Task: estimate the PBE0-D3(BJ)//ωB97X-D3(BJ) result for the gas-phase dissociation SeH(OSiMe3) → SeH + OSiMe3 (remark: not checked against measurements).
Answer: bond dissociation energy at 0 K 2.59 eV

Q: What does PBE0-D3(BJ)//ωB97X-D3(BJ) give for the gas-phase dissociation GaMe2(iPr-amd) → GaMe2 + iPr-amd (iPr-amd: N,N'-diisopropylacetamidinato) (remark: not checked against measurements)?
A: The bond dissociation energy at 0 K is 4.17 eV.

Task: estimate the CCSD(T)//ωB97X-D3(BJ) result for the gas-phase dissociation InCl3(NHMe2) → InCl2(NHMe2) + Cl (remark: not checked against measurements).
Answer: bond dissociation energy at 0 K 4.08 eV